A Zn atom (neighbours O at 1.97, 2.09, 2.13 and 2.16 Å; H at 1.65 Å; nearest metal Zn at 3.03 Å; 1.65 Å from the defect) at an O vacancy holding one H (charge +1; as H on metal; the missing O was bonded to 2 Ga and 1 Zn; nearest metals Zn at 2.2 Å, Ga at 2.2 Å, Ga at 2.4 Å, Zn at 2.8 Å and Ga at 3.2 Å) in amorphous InGaZnO4 was studied in r2SCAN (remark: such values missed their lab check; a learned potential made the glass), where its ⁶⁷Zn NQCC (C_Q) equals -7.8 MHz and its electric field gradient asymmetry parameter equals 0.42. A Zn atom (with a share of the trapped electrons; neighbours O at 1.96, 2.09 and 2.19 Å; nearest metal Ga at 2.57 Å; 1.72 Å from the defect) at an O vacancy (charge 0; the missing O was bonded to 1 In, 1 Ga and 2 Zn; nearest metals Ga at 1.6 Å, Zn at 1.7 Å, In at 2.4 Å, Zn at 2.6 Å and Zn at 3.3 Å) in a-InGaZnO (In:Ga:Zn = 1:1:4) was studied in LAK on r2SCAN geometries (remark: such values missed their lab check; a learned potential made the glass), where its ⁶⁷Zn NQCC (C_Q) equals -24.8 MHz and its electric field gradient asymmetry parameter equals 0.70. Within HSE06 on r2SCAN geometries, a Zn atom (bonded to 3 O; to 4 O without the defect; 3.74 Å from the defect) at an O vacancy holding one H (charge -1; as H on metal; the missing O was bonded to 1 In and 3 Zn; nearest metals Zn at 1.8 Å, Zn at 2.2 Å, In at 2.3 Å, Zn at 2.5 Å and Zn at 3.1 Å) in amorphous indium zinc oxide with an atomic In:Zn ratio of 1:5 (remark: such values missed their lab check; a learned potential made the glass; it may ionize in a larger cell; metals trap two of the electrons, and in HSE06 such forms are almost never as stable as charge +1) is found to have a ⁶⁷Zn NQCC (C_Q) of 22.5 MHz. Within r2SCAN, a Zn atom (bonded to 4 O; 2.36 Å from the defect) at an O vacancy holding one H (charge -1; as H on metal; the missing O was bonded to 3 Ga; nearest metals Ga at 1.4 Å, In at 2.1 Å, Zn at 2.4 Å, Ga at 3.3 Å and Ga at 3.4 Å) in a-InGaZnO (In:Ga:Zn = 1:3:2) (remark: such values missed their lab check; a learned potential made the glass; metals trap two of the electrons, and in HSE06 such forms are almost never as stable as charge +1) is found to have a ⁶⁷Zn NQCC (C_Q) of -18.3 MHz and an electric field gradient asymmetry parameter of 0.54.